Computed values

crystal, space group, case, functional, result
Ag1 Au2 In1, #25, -, v2-sregTM, D(E) averaged from about 0.2 eV below to about 0.2 eV above EF 0.337 states/eV per atom; average vF 9.973 10⁵ m/s
Dy1 Na1 S2, #166, -1% biaxial strain in the (11-20) plane, PBEsol, D(E) averaged from about 0.2 eV below to about 0.2 eV above EF 1.469 states/eV per atom; average vF 0.462 10⁵ m/s; spin polarisation near the Fermi level -100 %; maximum site-projected spin moment 4.821 μB; energy relative to the unstrained structure 1.364 meV/atom; ⟨σ∥⟩ (tension positive) -1.018 GPa
In1 Pd6 Sb1, #187, -, r²SCAN, D(E) averaged from about 0.2 eV below to about 0.2 eV above EF 0.368 states/eV per atom
YCdSi, P-62m, -, HSE06, D(E) averaged from about 0.2 eV below to about 0.2 eV above EF 0.639 states/eV per atom
Mo3Co3Al2, R32, at 8 GPa, r²SCAN+rVV10, D(E) averaged from about 0.2 eV below to about 0.2 eV above EF 0.810 states/eV per atom
Co1 Hf2 N1, #63, -, r²SCAN+rVV10, D(E) averaged from about 0.2 eV below to about 0.2 eV above EF 0.609 states/eV per atom
Ag3 Bi1 Te4, #12, -, HISS, D(E) averaged from about 0.2 eV below to about 0.2 eV above EF 0.268 states/eV per atom
Co2Zn2Ge, P-3m1, "-2.4% uniaxial strain along [11-20], other dimensions held", HSE06, D(E) averaged from about 0.2 eV below to about 0.2 eV above EF 0.379 states/eV per atom; energy relative to the unstrained structure 6.483 meV/atom; uniaxial stress (tension positive) -6.459 GPa
Al4 Cu1 Rh5, #123, -, LDA, D(E) averaged from about 0.2 eV below to about 0.2 eV above EF 0.304 states/eV per atom
Al1 Fe3 V2, #123, -, PBEsol, D(E) averaged from about 0.2 eV below to about 0.2 eV above EF 0.837 states/eV per atom; spin polarisation near the Fermi level 51.46 %; G_Hill 113.2 GPa; E_Hill 291.6 GPa; elastic stiffness constant C11 375.0 GPa; elastic stiffness constant C12 162.8 GPa
Ge3 Mo1 Nb1 Ti3, #99, -, HSE06, D(E) averaged from about 0.2 eV below to about 0.2 eV above EF 0.327 states/eV per atom; spin polarisation near the Fermi level 8.94 %; maximum site-projected spin moment 0.847 μB
Pd1 Si2 Y1 Zn1, #119, -, vdW-DF3-opt2, D(E) averaged from about 0.2 eV below to about 0.2 eV above EF 0.205 states/eV per atom
Cu2 Ga2 S3 Se1, #160, -, LDA, D(E) averaged from about 0.2 eV below to about 0.2 eV above EF 0.610 states/eV per atom
YNiMnZn, R3m, -, PBEsol, D(E) averaged from about 0.2 eV below to about 0.2 eV above EF 0.680 states/eV per atom; average vF 2.822 10⁵ m/s; spin polarisation near the Fermi level -20.59 %; G_Hill 36.99 GPa; E_Hill 96.99 GPa; elastic stiffness constant C11 176.3 GPa
Pb2GeSi7, Imm2, on the lattice of Sn2GeSi7, r²SCAN, D(E) averaged from about 0.2 eV below to about 0.2 eV above EF 0.043 states/eV per atom
AlTaGe, P4/nmm, -, HSE06, D(E) averaged from about 0.2 eV below to about 0.2 eV above EF 0.349 states/eV per atom